## rhombohedral Hf2Zr2CN3 [R-3m]
PET-MAD-S 1.6 (machine-learned potential) results
bulk modulus B: 204 GPa

## LuNbO4 [P2/c], (001) surface, 5.2 Å film
r²SCAN+rVV10 results
remark: doubtful: it includes the strain energy of another functional's geometry
surface formation energy: 1.21 J m-2

## α-BeI2 [Ibam]
HSE06@PBE results
computed Eg: 4.72 eV

## zinc-blende AlN
HSE06+D3(BJ) results
computed largest spacing between adjacent energy levels near the Fermi level: 4.552 eV
computed electronic gap between occupied and empty levels: 4.552 eV
experiment: band gap 5.34 eV (zincblende)